Relaxed structures from a DFT study of interstitial O at the threading screw (c-type) dislocation in AlN (P63mc)

They can include metastable forms and reference structures, such as a clean host or a free molecule. Learned potentials proposed many of the starting structures, and made any amorphous part.

The defect in the dipole's cell (Al336N336O, charge -2), relaxed in r2SCAN:
673
Lattice="17.0646 -18.8737 2.4891 20.2065 18.8737 -2.4891 0 0 9.9566" pbc="T T T"
N 26.647 11.685 -1.416
N 17.376 11.674 -1.307
N 15.835 14.336 -1.261
N 20.462 11.691 -1.191
N 23.556 11.694 -1.229
N 18.913 14.404 -1.071
Al 14.229 9.897 -1.014
N 22.013 14.401 -1.031
Al 26.671 9.877 -0.879
Al 15.801 7.226 -0.82
Al 25.117 7.186 -0.765
Al 17.351 9.886 -0.753
Al 15.789 12.55 -0.794
N 20.459 17.104 -0.767
Al 23.562 9.885 -0.691
Al 25.121 12.575 -0.669
Al 17.349 4.505 -0.56
Al 23.578 4.482 -0.551
Al 18.902 7.189 -0.647
Al 22.011 7.185 -0.63
Al 20.455 9.886 -0.647
Al 18.898 12.585 -0.602
Al 22.009 12.582 -0.561
Al 20.458 4.493 -0.48
Al 17.332 15.273 -0.466
Al 20.451 15.275 -0.362
N 34.391 1.818 -0.231
N 4.917 4.506 -0.1
Al 1.804 0.884 0.107
Al 4.901 0.882 0.102
N 31.248 1.88 0.088
N 7.981 4.615 0.102
Al 26.556 -0.955 0.203
Al 14.117 -0.919 0.197
Al 35.962 0.883 0.159
N 9.336 2.077 0.179
N 32.86 4.544 0.209
Al 7.943 0.928 0.259
Al 32.793 0.897 0.307
N 9.599 7.208 0.404
Al 15.769 -3.577 0.49
Al 25.079 -3.597 0.49
Al 6.455 3.597 0.489
N 11.159 9.899 0.545
N 11.07 -4.499 0.603
Al 29.629 -1.446 0.607
N 11.159 4.506 0.592
N 29.713 4.522 0.65
N 29.774 -4.524 0.663
Al 11.065 1.504 0.676
Al 12.668 -3.526 0.825
Al 7.981 6.353 0.811
N 12.71 7.208 0.764
Al 26.6 -6.345 0.879
Al 28.068 -3.768 0.889
Al 31.329 3.57 0.901
Al 9.449 3.775 0.888
N 28.185 7.2 0.862
N 14.26 9.908 0.888
N 12.873 1.966 1.04
N 26.633 9.881 1.021
N 7.983 -4.485 1.062
N 31.448 -1.928 1.063
N 28.147 1.803 1.11
N 26.593 4.513 1.064
N 14.281 4.557 1.098
N 15.816 7.214 1.081
N 25.074 7.198 1.131
N 17.363 9.901 1.145
N 15.81 12.612 1.098
Al 11.134 -6.285 1.18
N 9.566 -1.738 1.231
Al 11.119 6.31 1.17
N 23.541 9.899 1.208
N 25.095 12.596 1.233
Al 9.574 -8.992 1.314
Al 29.736 -6.279 1.283
N 17.344 4.475 1.34
Al 29.778 6.282 1.271
N 18.9 7.183 1.252
N 21.992 7.185 1.271
Al 12.674 9.009 1.322
N 20.452 9.894 1.253
N 18.912 12.605 1.297
N 22.002 12.601 1.338
N 4.907 -4.476 1.357
N 20.439 4.473 1.421
N 23.535 4.476 1.352
N 17.37 15.315 1.425
Al 9.568 -3.62 1.517
N 6.436 -1.776 1.538
N 25.066 1.772 1.513
Al 28.184 3.626 1.501
Al 28.222 8.978 1.459
Al 14.219 11.71 1.489
N 20.461 15.302 1.536
Al 8.019 -6.303 1.554
N 15.767 1.751 1.576
Al 12.705 3.686 1.56
Al 14.236 6.35 1.578
Al 26.655 6.297 1.612
Al 15.785 9.015 1.629
Al 31.308 -3.614 1.652
N 3.358 -1.772 1.685
N 34.39 -1.752 1.694
N 18.876 1.769 1.657
N 21.981 1.768 1.65
Al 25.104 8.982 1.711
Al 26.655 11.648 1.667
Al 17.334 6.3 1.813
Al 23.555 6.287 1.841
Al 18.893 8.99 1.805
Al 22.002 8.985 1.833
Al 17.337 11.697 1.766
Al 23.557 11.681 1.848
Al 15.756 14.421 1.773
Al 6.472 -3.612 1.925
Al 15.773 3.61 1.913
Al 25.113 3.598 1.916
Al 20.446 6.29 1.904
Al 20.448 11.685 1.884
N 17.295 -0.928 1.982
N 20.408 -0.925 1.96
N 23.494 -0.938 1.972
N 1.803 0.924 2.008
N 4.906 0.929 2.008
Al 29.4 0.897 2.033
Al 18.888 14.383 2.01
Al 22.006 14.376 2.046
Al 3.36 -3.603 2.091
N 14.092 -0.973 2.117
N 26.501 -0.962 2.055
N 7.949 0.941 2.123
N 35.957 0.932 2.054
Al 18.886 3.601 2.065
Al 22 3.595 2.064
N 18.866 -3.611 2.248
Al 7.885 -0.885 2.233
Al 10.673 -0.713 2.208
Al 14.138 0.949 2.186
Al 26.569 0.867 2.161
N 32.769 0.954 2.226
N 18.873 -14.375 2.342
N 21.976 -3.619 2.256
Al 32.7 -0.967 2.32
Al 4.896 -0.912 2.35
N 29.4 -0.819 2.255
Al 17.318 0.912 2.328
Al 20.435 0.909 2.348
Al 23.542 0.902 2.312
Al 20.454 17.072 2.301
N 15.756 -14.369 2.435
N 20.426 -6.298 2.43
N 15.751 -3.615 2.385
N 25.087 -3.638 2.395
Al 1.8 -0.91 2.397
Al 35.945 -0.908 2.404
N 10.975 1.003 2.437
N 6.475 3.62 2.394
N 17.32 -11.685 2.519
N 20.427 -11.681 2.488
N 18.874 -8.989 2.519
N 21.978 -8.983 2.55
N 17.319 -6.297 2.488
N 23.539 -6.313 2.521
N 23.522 -11.65 2.607
N 15.772 -8.994 2.632
N 14.213 -11.661 2.694
N 25.098 -9.002 2.73
N 14.21 -6.334 2.69
N 12.639 -3.678 2.73
N 28.191 -3.707 2.725
Al 15.741 -1.765 2.724
Al 18.865 -1.78 2.652
Al 21.965 -1.785 2.656
Al 3.352 1.78 2.688
N 9.553 3.697 2.747
N 8.025 6.325 2.711
N 26.645 -6.332 2.774
Al 25.036 -1.792 2.758
Al 6.436 1.785 2.784
Al 34.385 1.759 2.815
N 31.332 3.745 2.786
Al 17.318 -15.296 2.889
Al 20.422 -15.296 2.866
N 12.647 -8.985 2.885
Al 20.428 -4.479 2.9
Al 18.876 -12.598 3.039
N 11.082 -11.667 2.99
Al 17.329 -4.477 2.961
Al 23.531 -4.488 2.977
Al 28.107 -1.818 2.997
Al 4.907 4.484 2.975
Al 14.211 -15.296 3.055
Al 15.775 -12.596 3.14
Al 21.97 -12.587 3.085
Al 17.334 -9.898 3.146
Al 20.427 -9.888 3.108
Al 18.882 -7.184 3.066
Al 21.976 -7.178 3.09
N 11.087 -6.299 3.081
Al 9.494 1.853 3.053
N 11.16 6.279 3.07
Al 23.515 -9.87 3.222
N 9.535 -8.984 3.213
Al 15.793 -7.201 3.193
N 29.789 -6.246 3.186
Al 14.244 -4.536 3.175
Al 7.977 4.524 3.233
N 29.736 6.303 3.169
N 12.712 8.972 3.222
Al 14.234 -9.885 3.327
Al 25.074 -7.195 3.268
Al 26.625 -4.505 3.256
Al 12.728 -1.956 3.317
Al 32.909 4.556 3.267
Al 12.678 -12.573 3.381
N 9.427 -3.723 3.386
Al 31.385 2.006 3.367
N 28.027 3.774 3.379
N 28.193 8.994 3.358
N 14.272 11.672 3.386
Al 26.637 -9.867 3.474
Al 12.682 -7.201 3.478
N 7.959 -6.327 3.454
N 12.672 3.528 3.458
N 14.25 6.274 3.472
N 26.595 6.349 3.514
Al 9.566 7.197 3.474
N 15.811 8.976 3.528
Al 11.124 -9.896 3.621
Al 28.195 -7.162 3.58
N 31.329 -3.417 3.588
N 29.625 1.599 3.641
N 25.079 9.002 3.611
Al 11.127 9.895 3.623
N 26.64 11.672 3.568
Al 11.104 -4.514 3.669
Al 11.076 4.502 3.689
Al 29.739 4.468 3.712
N 17.348 6.269 3.712
N 23.529 6.28 3.744
N 18.911 8.97 3.704
N 21.999 8.983 3.735
N 17.386 11.664 3.661
N 23.554 11.7 3.749
N 15.885 14.34 3.655
Al 9.569 -7.211 3.837
Al 29.722 -4.412 3.767
N 6.434 -3.576 3.835
N 10.965 -1.37 3.803
N 15.785 3.565 3.804
N 25.055 3.579 3.827
N 20.443 6.272 3.804
N 20.466 11.687 3.786
Al 12.665 7.197 3.853
Al 28.216 7.191 3.93
N 18.935 14.388 3.911
N 22.024 14.401 3.947
N 3.347 -3.573 3.99
N 26.551 0.865 4.017
N 18.882 3.573 3.963
N 21.974 3.572 3.964
Al 14.227 9.891 3.968
N 7.908 -0.868 4.08
N 14.128 0.868 4.101
Al 26.664 9.872 4.103
Al 7.971 -4.597 4.178
Al 9.291 -2.056 4.21
N 4.889 -0.877 4.248
N 17.306 0.878 4.221
N 20.42 0.879 4.247
N 23.508 0.872 4.213
Al 27.949 2.061 4.161
Al 14.201 4.493 4.152
Al 26.593 4.594 4.199
Al 15.778 7.195 4.158
Al 25.087 7.218 4.218
Al 17.346 9.875 4.22
Al 15.809 12.553 4.158
N 20.513 17.103 4.203
N 1.808 -0.877 4.293
N 35.983 -0.864 4.292
N 32.839 -0.834 4.26
Al 12.47 1.773 4.263
Al 18.889 7.185 4.328
Al 21.996 7.19 4.349
Al 20.45 9.883 4.33
Al 23.553 9.895 4.288
Al 25.121 12.579 4.309
Al 4.905 -4.506 4.435
Al 17.317 4.495 4.415
Al 23.539 4.495 4.432
Al 18.904 12.574 4.377
Al 22.01 12.583 4.417
Al 20.436 4.494 4.498
Al 17.364 15.266 4.499
N 15.802 -1.822 4.619
N 18.882 -1.811 4.551
N 21.979 -1.817 4.556
N 3.385 1.809 4.589
Al 15.712 1.806 4.596
Al 25.086 1.791 4.629
Al 20.469 15.274 4.609
Al 6.437 -1.81 4.676
N 25.071 -1.828 4.658
Al 34.394 -1.789 4.71
N 6.52 1.808 4.685
Al 18.866 1.807 4.727
Al 21.984 1.804 4.731
N 34.456 1.833 4.714
N 17.32 -15.262 4.789
N 20.43 -15.264 4.766
N 20.434 -4.502 4.8
N 28.101 -2.031 4.81
Al 3.353 -1.809 4.769
Al 31.242 -1.643 4.752
N 18.88 -12.579 4.939
N 17.329 -4.505 4.86
N 23.549 -4.517 4.878
N 9.7 1.856 4.91
N 4.94 4.496 4.878
N 14.206 -15.256 4.952
N 15.767 -12.572 5.041
N 21.986 -12.574 4.986
N 17.331 -9.895 5.046
N 20.435 -9.887 5.009
N 18.882 -7.196 4.967
N 21.989 -7.194 4.991
Al 20.438 -0.884 5.04
N 23.539 -9.884 5.121
N 15.791 -7.222 5.091
N 14.268 -4.612 5.071
N 26.658 -4.578 5.145
N 12.915 -2.073 5.15
Al 26.706 -0.978 5.144
Al 17.347 -0.88 5.055
Al 23.535 -0.883 5.063
Al 1.821 0.884 5.085
Al 4.937 0.88 5.091
Al 35.993 0.886 5.134
N 8.058 4.513 5.123
Al 17.307 -17.094 5.199
N 14.217 -9.866 5.225
N 25.098 -7.224 5.164
Al 14.308 -0.924 5.225
Al 8.13 0.922 5.188
N 31.543 2.077 5.206
N 32.91 4.621 5.166
N 12.667 -12.514 5.272
Al 18.891 -3.577 5.328
Al 21.993 -3.581 5.333
Al 32.932 0.929 5.315
Al 18.874 -14.397 5.42
N 26.669 -9.892 5.372
N 12.652 -7.201 5.38
O 30.122 -0.41 5.422
N 9.61 7.189 5.372
Al 15.772 -14.398 5.514
N 11.093 -9.881 5.52
N 28.241 -7.208 5.478
Al 20.436 -6.277 5.509
Al 15.795 -3.593 5.452
Al 25.101 -3.592 5.472
Al 6.479 3.579 5.483
N 11.155 9.871 5.522
Al 17.334 -11.698 5.597
Al 20.426 -11.689 5.566
Al 18.885 -8.986 5.596
Al 21.977 -8.977 5.63
Al 17.344 -6.284 5.562
Al 23.538 -6.283 5.603
N 11.092 -4.501 5.568
Al 29.822 1.311 5.611
N 11.179 4.501 5.583
N 29.726 4.517 5.618
Al 23.512 -11.672 5.695
Al 15.8 -8.998 5.713
N 9.541 -7.197 5.738
N 29.841 -4.492 5.668
Al 11.189 -1.496 5.652
N 12.706 7.188 5.75
Al 14.242 -11.666 5.771
Al 25.078 -8.993 5.81
Al 14.271 -6.347 5.783
Al 26.632 -6.314 5.848
Al 28.17 -3.562 5.822
Al 9.581 3.53 5.808
Al 8.018 6.294 5.782
N 28.183 7.213 5.831
Al 12.803 -3.77 5.859
Al 31.414 3.74 5.934
N 14.263 9.876 5.866
Al 12.68 -8.996 5.963
N 9.382 -1.96 6.022
N 28.022 1.921 5.981
N 14.269 4.487 6.035
N 26.644 9.903 6.003
Al 11.121 -11.687 6.074
Al 11.132 -6.303 6.145
N 7.972 -4.551 6.082
N 26.607 4.544 6.1
N 15.812 7.187 6.054
N 25.076 7.211 6.117
N 17.376 9.865 6.12
N 15.859 12.519 6.059
N 12.687 1.742 6.2
Al 11.115 6.287 6.16
Al 29.774 6.294 6.226
N 18.905 7.173 6.23
N 20.458 9.888 6.232
N 23.545 9.905 6.189
N 25.108 12.608 6.209
Al 9.575 -8.997 6.29
Al 29.741 -6.269 6.256
N 4.91 -4.471 6.335
N 17.345 4.476 6.318
N 23.539 4.472 6.331
N 21.996 7.183 6.251
Al 12.674 8.99 6.301
N 18.924 12.588 6.279
N 22.012 12.601 6.317
N 20.445 4.47 6.4
Al 28.228 8.99 6.436
N 17.381 15.287 6.412
Al 9.549 -3.68 6.541
N 25.105 1.738 6.529
N 15.816 1.777 6.5
Al 12.683 3.624 6.491
Al 28.204 3.636 6.537
Al 14.231 6.303 6.532
Al 14.233 11.675 6.454
N 20.477 15.299 6.51
Al 8.014 -6.343 6.556
N 31.672 -1.878 6.622
N 34.57 -1.78 6.606
N 6.49 -1.747 6.571
N 18.894 1.771 6.629
N 21.997 1.765 6.633
Al 26.66 6.325 6.61
Al 15.787 8.99 6.602
Al 26.679 11.682 6.645
Al 31.386 -3.685 6.676
N 3.388 -1.768 6.67
Al 25.112 8.997 6.693
Al 17.366 11.647 6.748
Al 17.338 6.295 6.791
Al 23.561 6.286 6.821
Al 18.904 8.975 6.784
Al 22.009 8.984 6.812
Al 23.569 11.687 6.827
Al 15.844 14.263 6.794
Al 6.481 -3.606 6.904
N 20.439 -0.925 6.941
Al 15.78 3.612 6.89
Al 25.121 3.586 6.891
Al 20.452 6.286 6.883
Al 20.461 11.679 6.864
N 17.342 -0.928 6.961
N 23.551 -0.936 6.959
N 1.832 0.926 6.987
N 4.951 0.931 6.986
N 35.999 0.932 7.042
Al 18.893 3.601 7.04
Al 22.007 3.593 7.047
Al 18.912 14.372 6.984
Al 22.022 14.377 7.024
N 17.337 -17.059 7.099
Al 3.37 -3.6 7.072
N 26.752 -1.005 7.063
N 14.302 -0.937 7.089
Al 26.742 0.906 7.12
N 8.156 0.977 7.108
N 18.883 -3.611 7.228
N 21.992 -3.619 7.233
Al 8.12 -0.947 7.177
Al 30.355 -0.606 7.176
Al 11.575 0.726 7.179
Al 14.365 0.89 7.199
N 32.921 0.93 7.188
N 18.886 -14.375 7.32
Al 4.942 -0.909 7.332
Al 33.112 -0.904 7.34
Al 17.357 0.913 7.302
Al 20.454 0.909 7.327
Al 23.571 0.902 7.301
Al 20.486 17.063 7.292
N 15.773 -14.36 7.414
N 20.434 -6.301 7.409
N 15.774 -3.618 7.357
N 25.108 -3.638 7.369
N 11.28 -0.99 7.409
Al 1.838 -0.908 7.377
Al 36.041 -0.91 7.393
N 6.496 3.617 7.378
N 17.329 -11.681 7.497
N 20.438 -11.685 7.467
N 18.881 -8.991 7.497
N 21.988 -8.992 7.53
N 17.328 -6.299 7.464
N 23.546 -6.312 7.502
N 23.546 -11.683 7.591
N 15.78 -8.985 7.613
Al 18.895 -1.781 7.634
Al 22 -1.785 7.632
N 29.817 1.109 7.629
N 14.231 -11.635 7.67
N 25.101 -9.014 7.707
N 26.653 -6.359 7.738
N 14.226 -6.32 7.684
N 12.697 -3.692 7.718
N 28.224 -3.717 7.724
Al 15.814 -1.783 7.745
Al 25.127 -1.781 7.692
Al 3.381 1.782 7.663
Al 6.508 1.768 7.72
N 9.61 3.681 7.714
N 8.037 6.335 7.674
Al 20.436 -15.297 7.844
Al 34.437 1.785 7.825
N 31.343 3.726 7.807
Al 17.33 -15.294 7.867
N 12.65 -8.975 7.863
Al 17.343 -4.482 7.936
Al 20.44 -4.479 7.878
Al 14.225 -15.28 8.019
Al 18.883 -12.598 8.018
N 11.091 -11.654 7.976
Al 18.888 -7.185 8.045
N 11.091 -6.273 8.046
Al 23.543 -4.482 7.957
Al 12.757 -1.847 8.021
Al 4.918 4.478 7.957
Al 15.783 -12.588 8.117
Al 21.981 -12.597 8.066
Al 17.339 -9.895 8.126
Al 20.432 -9.891 8.087
Al 21.982 -7.183 8.068
N 11.163 6.3 8.062
N 29.74 6.304 8.128
Al 23.524 -9.891 8.199
N 9.539 -8.965 8.192
Al 15.803 -7.196 8.18
Al 25.075 -7.207 8.24
N 29.777 -6.328 8.155
Al 14.273 -4.519 8.202
Al 26.625 -4.54 8.189
Al 28.181 -1.955 8.234
Al 31.341 1.887 8.172
Al 8.005 4.538 8.162
N 12.712 8.984 8.2
Al 14.242 -9.868 8.307
Al 9.521 1.96 8.302
Al 32.92 4.534 8.278
N 28.196 8.988 8.336
Al 12.706 -12.529 8.366
Al 26.634 -9.89 8.45
N 9.58 -3.52 8.44
N 28.205 3.561 8.431
N 12.823 3.727 8.361
N 14.29 6.33 8.433
N 14.266 11.674 8.357
Al 12.685 -7.189 8.451
N 8 -6.269 8.451
N 31.439 -3.824 8.524
N 26.642 6.289 8.502
Al 9.567 7.201 8.459
N 15.82 8.996 8.504
Al 11.126 -9.881 8.601
Al 28.184 -7.201 8.562
Al 11.146 4.516 8.649
N 25.094 8.986 8.59
Al 11.123 9.892 8.603
Al 11.176 -4.496 8.666
Al 29.752 -4.535 8.735
N 29.91 -1.371 8.727
Al 29.797 4.506 8.714
N 17.361 6.279 8.694
N 23.547 6.27 8.72
N 18.915 8.975 8.686
N 22.004 8.981 8.713
Al 9.586 -7.191 8.828
N 6.465 -3.561 8.795
N 11.284 1.376 8.78
N 15.817 3.578 8.8
N 25.094 3.557 8.781
N 20.455 6.272 8.783
Al 12.681 7.212 8.82
N 18.905 3.574 8.94
N 21.999 3.57 8.945
Al 28.23 7.187 8.92
N 3.367 -3.572 8.971
N 26.728 0.843 9.027
N 14.342 0.871 9.047
Al 8.052 -4.489 9.136
N 8.127 -0.865 9.092
Al 28.446 1.734 9.101
Al 26.684 4.483 9.14
Al 31.58 -2.057 9.172
N 4.946 -0.876 9.225
N 33.012 -0.856 9.18
N 17.364 0.879 9.201
N 20.451 0.879 9.226
N 23.564 0.871 9.194
Al 12.961 2.059 9.184
Al 14.282 4.599 9.15
Al 9.789 -1.768 9.252
N 1.834 -0.88 9.276
N 36.02 -0.881 9.294
Al 4.936 -4.494 9.411
N 18.857 -1.809 9.534
N 21.962 -1.819 9.528
Al 6.544 -1.803 9.591
N 15.724 -1.806 9.646
N 25.034 -1.848 9.58
N 3.359 1.811 9.562
N 6.444 1.825 9.615
Al 15.818 1.812 9.636
Al 25.188 1.785 9.565
N 20.443 -15.262 9.743
Al 3.391 -1.808 9.741
Al 18.906 1.809 9.713
Al 22.023 1.801 9.706
N 17.331 -15.257 9.768
N 17.304 -4.497 9.839
N 20.421 -4.501 9.778
Al 34.454 -1.811 9.757
N 14.219 -15.249 9.924
N 18.881 -12.576 9.918
N 18.871 -7.191 9.946
N 23.531 -4.518 9.857
N 12.543 -1.853 9.879
N 15.77 -12.566 10.018
N 21.99 -12.579 9.966
N 17.324 -9.885 10.026
N 20.431 -9.886 9.987
N 21.98 -7.195 9.967
Al 17.311 -0.878 10.044
Al 20.424 -0.884 10.017
Al 23.518 -0.89 10.027
N 23.533 -9.888 10.096
N 15.765 -7.192 10.076
N 25.08 -7.241 10.139
N 26.591 -4.638 10.081
N 14.188 -4.511 10.093
N 27.927 -2.118 10.053
Al 17.335 -17.087 10.181
N 14.212 -9.863 10.206
N 12.671 -12.529 10.263
N 12.638 -7.19 10.349
Al 18.875 -3.576 10.306
Al 21.979 -3.581 10.312
Al 18.883 -14.394 10.398
N 26.665 -9.893 10.352
Al 15.78 -14.39 10.49
Al 20.428 -11.689 10.544
N 11.094 -9.876 10.498
N 28.222 -7.215 10.465
Al 17.331 -6.275 10.545
Al 20.428 -6.276 10.487
Al 17.333 -11.691 10.575
Al 18.881 -8.982 10.575
Al 21.973 -8.978 10.606
Al 23.527 -6.287 10.577
Al 23.517 -11.675 10.665
Al 15.789 -8.982 10.693
N 9.544 -7.189 10.725
Al 14.243 -11.666 10.754
Al 25.07 -9.002 10.788
Al 14.23 -6.292 10.755
Al 12.678 -8.984 10.941
Al 11.124 -11.682 11.047
N 17.315 -17.061 12.08
